Computed values

DFT-r2SCAN gives an O atom (bonded to 2 In and 2 Zn; 3.30 Å from the defect) (the lower in coupling of 2 such) at interstitial H (charge -1; as a hydroxyl; nearest metals In at 2.3 Å, In at 2.7 Å, Zn at 2.8 Å, In at 2.8 Å and Zn at 3.0 Å) in amorphous In-Zn oxide (In:Zn = 1:1) (remark: such values missed their lab check; a learned potential made the glass; it may ionize in a larger cell; metals trap two of the electrons, and in HSE06 such forms are almost never as stable as charge +1; includes a lasting rearrangement of the glass) a quadrupole coupling C_Q of ¹⁷O of -1.62 MHz and a field-gradient asymmetry η of 0.74.
optB88-vdW//r2SCAN+rVV10 gives the reaction AlCl3 → AlCl2* + Cl* at a full inhibitor layer of aniline (bound by aniline → C6H6N* + ½ H2; 1.9 per nm²) on bare Ru(0001) surface (1.57 nm² periodic slab model) (remark: not checked against measurements) a reaction energy (from the separated reactants to the adsorbed products) of -3.33 eV.
DFT-HSE06 gives an O vacancy near the interface of SiO2 on a Si0.75Ge0.25(110) layer strained to the Si lattice (0.9 Å from interface 2 in a-SiO2, coordinated by 2 Si) (remark: one site in one model) a net spin moment (charge state 0) of 0.00 μB and a shortest distance across the vacancy, Si-Si (charge state 0) of 2.54 Å.
DFT-r2SCAN gives CdTe (F-43m, No. 216) ([111] tensile deformation with full transverse and shear relaxation) a shortest Cd-Te distance (among the unstrained crystal's neighbours, at the highest stress) of 2.86 Å and a longest Cd-Te distance (among the unstrained crystal's neighbours, at the highest stress) of 3.19 Å.